Calculated properties

[r2SCAN meta-GGA] amorphous InGaZnO4 of low density (5.53 g/cm³), Zn atom (bonded to 4 O; 3.84 Å from the defect) at an O vacancy holding two H (charge +2; as one H on metal and a hydroxyl; the missing O was bonded to 1 In and 2 Ga; nearest metals Ga at 1.7 Å, In at 2.2 Å, Ga at 2.5 Å, Zn at 3.0 Å and Ga at 3.5 Å) (remark: such values missed their lab check; a learned potential made the glass): QCC C_Q for Zn-67 = 26.9 MHz, asymmetry parameter η of the electric field gradient tensor = 0.06
[scalar-relativistic ωB97M-V] lithium–mercury neutral-atom pair in isolation, lowest-lying state found, unrestricted orbitals (remark: unlike r2SCAN's): excess of α over β electrons at an interatomic distance of 0.3 Å = 1
[r2SCAN+rVV10] unsupported 8-cation-layer (101) slab cleaved from ferroelectric o-HfO₂ (Pca21), c as the polar axis, O exchanged for F on the negative surface and F⁻ adsorbed on the positive surface, 1 of each per 1×2 cell of area 73 Å² (remark: not checked against measurements; includes the effect of the field from its faces' net charge): area-normalized excess energy ΔE/2A (average of both faces, relative to the crystal and free HF and H₂O at 0 K) = 1.811 J/m^2, relative energy (references: monoclinic P21/c bulk, free HF and free H₂O, 0 K) = 559.2 meV per cation, per-pair energy of placing charges on the bare film's surfaces by reaction with HF and elimination of H₂O (negative means energetically favourable) = -5.072 eV
[PBE0-D3(BJ)//ωB97X-D3(BJ)] process SnFBr₃(g) + e⁻ → SnFBr₂(g) + Br⁺(g) + 2e⁻ (remark: not checked against measurements): thermochemical onset at 0 K = 14.69 eV
[RPBE//rev-vdW-DF2] surface reaction between WOCl₄* and SiH₃* giving WOCl₃* and SiH₃Cl* on tungsten (110) (remark: this method puts whole depositions too far uphill): ΔEr (each adsorbed species calculated separately) = -0.85 eV
[r2SCAN-D4//ωB97X-D3(BJ)] gas-phase dissociative ionization e⁻ + SiEt2Cl → SiEt2 + Cl⁺ + 2 e⁻ (remark: not checked against measurements): thermochemical onset at 0 K = 17.15 eV
[r2SCAN+rVV10] amorphous SiO2 with 4.1 OH per nm², band of the bend of SiH bonded to two Cl and O (the lower in wavenumber of 2 such; one mode per cell) at the reacting site after the step O-H* + SiHCl3 → O-SiHCl2* + HCl, 1.5 nm² cell (remark: such values missed their lab check in r2SCAN+rVV10; one small patch, and a learned potential made the glass; the product may have lower forms): harmonic vibrational wavenumber ν̃ = 807 1/cm
[rev-vdW-DF2] atomic Si adsorbed on Si-terminated C49-TiSi2(021) (axes a < c < b): shortest Si(adsorbate)–Si(surface) bond length = 2.26 Å, d_min(Si–Ti), adsorbate Si to surface Ti = 3.02 Å